Compound, Symmetry, System, Theory, Remark, Result, experiment
indium monosulfide, -, "2D slab, -1% biaxial strain in its plane", rSCAN, -, hole eff. mass (directional harmonic avg.) 0.569 m0, -
Al5BN6, P3m1, -, DFT-PBE, -, hole eff. mass (directional harmonic avg.) 0.826 m0, -
aluminum tantalate, "Cmc21, No. 36", -3% uniaxial strain along [001], DFT-PBE, doubtful, hole eff. mass (directional harmonic avg.) 1.241 m0, -
GeSSe, "Pc, No. 7", -, DFT (LDA), -, hole eff. mass (directional harmonic avg.) 0.498 m0, -
NiPO3, C2/m, -, DFT-PBE, doubtful, hole eff. mass (directional harmonic avg.) 3.410 m0, -
cubic Rb2AgSbCl6, -, "+2.4% biaxial strain in the (111) plane, other dimensions held", DFT (LDA), -, hole eff. mass (directional harmonic avg.) 0.343 m0; elastic strain energy 6.854 meV/atom; mean in-plane stress (negative in compression) 1.702 GPa, -
Sr2ZrTiO6, P4/mmm, -, DFT-PBE, doubtful, hole eff. mass (directional harmonic avg.) 1.323 m0, -
HfGeSi2O8, "Imm2, No. 44", at 5 GPa, AM05, -, hole eff. mass (directional harmonic avg.) 1.538 m0, -
8H-silicon carbide, "P63mc, No. 186", -1.5% uniaxial strain along [11-20], DFT-PBE, -, hole eff. mass (directional harmonic avg.) 0.661 m0; elastic strain energy 3.470 meV/atom; uniaxial tensile stress (negative in compression) -7.113 GPa, "unstrained SiC (4H, P63mc): hole mass = 1 m_e (density-of-states)"
BaMgTe2O7, "Ama2, No. 40", -1.5% uniaxial strain along [100], DFT-r2SCAN, doubtful, hole eff. mass (directional harmonic avg.) 1.644 m0, -
Sc2BN3, "P63mc, No. 186", -, TASK, -, hole eff. mass (directional harmonic avg.) 3.436 m0, -
ordered Ba0.5Sr0.5Hf0.5Ti0.5O3, "Pmmm, No. 47", -1.5% uniaxial strain along [001], DFT-PBE, -, hole eff. mass (directional harmonic avg.) 1.314 m0; elastic strain energy 2.614 meV/atom; uniaxial tensile stress (negative in compression) -3.914 GPa, -
ordered ZnSe0.8Te0.2, "I-4m2, No. 119", +1.5% shear strain between [110] and [001], DFT-r2SCAN, -, hole eff. mass (directional harmonic avg.) 0.295 m0; elastic strain energy 0.611 meV/atom; shear stress 0.577 GPa, -
willemite-II Si3N4, I-43d, +2.4% uniaxial strain along [111], GLLB-SC, doubtful, hole eff. mass (directional harmonic avg.) 1.402 m0, -
alpha-Ga4GeO8, C2/m, "+2% biaxial strain in the (010) plane, other dimensions held", PBE+D3, -, hole eff. mass (directional harmonic avg.) 3.037 m0, -
AlBAs2, I212121, -3% uniaxial strain along [001], LAK, -, hole eff. mass (directional harmonic avg.) 0.264 m0, -
ordered Ga0.25Al0.75N, "P3m1, No. 156", -, revPBE, -, hole eff. mass (directional harmonic avg.) 0.707 m0, -
monoclinic lithium carbonate, -, -2.25% biaxial strain in the (100) plane, DFT-PBE, doubtful, hole eff. mass (directional harmonic avg.) 5.292 m0, -
Al2NP, "P-6m2, No. 187", -, rev-vdW-DF2, -, hole eff. mass (directional harmonic avg.) 1.312 m0, -
Sc3Ga2N5, R-3m, -, DFT-PBEsol, -, hole eff. mass (directional harmonic avg.) 0.619 m0, -
La2YLuO6, "Pm, No. 6", -1.5% uniaxial strain along [100], DFT-PBE, doubtful, hole eff. mass (directional harmonic avg.) 6.364 m0, -
ordered Sn3Mg0.5Zn0.5O4, -, "2D slab, +2% biaxial strain in its plane", DFT-PBEsol, doubtful, hole eff. mass (directional harmonic avg.) 6.138 m0, -
KInTe2, "I4/mcm, No. 140", +3% biaxial strain in the (110) plane, GLLB-SC, -, hole eff. mass (directional harmonic avg.) 0.760 m0, -
calcite-type strontium carbonate, "R-3c, No. 167", -3% uniaxial strain along [1-100], DFT-r2SCAN, doubtful, hole eff. mass (directional harmonic avg.) 2.558 m0, -
PbCaSn2O6, "P4/mmm, No. 123", -, DFT-PBE, doubtful, hole eff. mass (directional harmonic avg.) 1.764 m0, -
ordered Ge0.25Si0.75O2, "P-4, No. 81", +1.6% biaxial strain in the (001) plane, DFT-PBEsol, doubtful, hole eff. mass (directional harmonic avg.) 4.481 m0, -
Pb2ZnF6, I4/mmm, at 5 GPa, r²SCAN+rVV10, -, hole eff. mass (directional harmonic avg.) 1.155 m0, -
Y2GeSiO7, "Cm, No. 8", "+1% biaxial strain in the (010) plane, other dimensions held", DFT-PBE, doubtful, hole eff. mass (directional harmonic avg.) 3.008 m0, -
In2SnO5, "Pnma, No. 62", -, DFT-PBE, -, hole eff. mass (directional harmonic avg.) 1.387 m0, -
ordered Mg0.5Cd0.25Zn0.25Se, "C2/m, No. 12", -, DFT-PBEsol, doubtful, hole eff. mass (directional harmonic avg.) 0.589 m0, -
WSSe, Cm, +0.8% biaxial strain in the (100) plane, PBE+D3(BJ), -, hole eff. mass (directional harmonic avg.) 0.705 m0; elastic strain energy 1.842 meV/atom; mean in-plane stress (negative in compression) 2.052 GPa, -
ordered Na0.5Li0.5Ta0.5Nb0.5O3, "C2, No. 5", +2% biaxial strain in the (100) plane, DFT-PBE, doubtful, hole eff. mass (directional harmonic avg.) 2.371 m0, -